r²SCAN+rVV10 gives Al2Ge4O11 (space group P-1) a lattice thermal conductivity in its best direction at 300 K by the Boltzmann equation in r2SCAN of 6.66 W/(m K).
r2SCAN predicts that NaAlS2 (space group I-42d) has a shear modulus of 14 GPa and a Young's modulus of 38 GPa.
r2SCAN gives type-I clathrate Ba4Si23(100) a surface energy of 0.51 J/m².
r²SCAN, for the best-conducting or the mean polarisation gives Y2ZrN3 (space group C2/m) an energy of the lowest plasmon for the best-conducting or the mean polarisation of 2.01 eV.
r²SCANh gives BaSr2O3 (space group P-3m1) a calculated band gap of 3.95 eV.
r2SCAN predicts that Ca4Al2Si2O11 (space group C2) has a calculated least direct gap of 5.58 eV.
PBEsol predicts that Li8CaZn4 (space group I4/mmm) has a resistivity at 300 K of a square wire 8 nm wide of 13.3 μΩ cm.
r2SCAN predicts that Ca2GaSn (space group Amm2) has a density of 3.94 g/cm³, an energy above competing phases of 17 meV/atom, a cohesive energy of 3.25 eV/atom and a states at Fermi level of 0.27 per eV per atom.
r²SCAN+rVV10 predicts that In2SbTe (space group P4/mmm) has a bulk modulus of 55 GPa.
r2SCAN predicts that LiMg3Ga (space group Cmcm) has a density of 2.60 g/cm³, an energy above competing phases of 16 meV/atom, a cohesive energy of 2.06 eV/atom and a states at Fermi level of 0.25 per eV per atom.
strained cells' levels (r²SCAN, without spin-orbit coupling) gives Ag2ZnSiTe4 (space group I-4) (temperature: 600, bands: hse06, carriers: holes, doping: 19) a holes' deformation potential of 2.6 eV.
r2SCAN gives Sr3Ge2B6O16 (space group P-1) a formation energy of -2.69 eV per atom.
a photodiode's simulation (drift-diffusion, with HSE06's gap and AMSET on r²SCAN's bands) predicts that 1T-zirconium disulphide has a bandwidth-efficiency product of 0.00 GHz and a quantum efficiency at 780 nm of 0.00 %.
r2SCAN predicts that iron germanium telluride (Fe3GeTe2) (space group P63/mmc) has a density of 6.77 g/cm³, an energy above competing phases of 33 meV/atom, a cohesive energy of 3.81 eV/atom and a states at Fermi level of 0.42 per eV per atom. Experiment gives it a density of 7.3 g/cm³ (hexagonal, calculated from X-ray cell).
r²SCAN, from the optical spectrum predicts that SmTaN2 (space group P63/mmc) has a plasma energy of the free electrons of 2.05 eV.
r²SCAN+U gives BiMn2O2(PO4) (space group Pnma) a formation energy of -2.16 eV per atom.